First-principles data

(211)-oriented Sn₇Te₈ surface in P4/mmm, no. 123 / r²SCAN+rVV10 / specific surface energy: 0.38 J m⁻²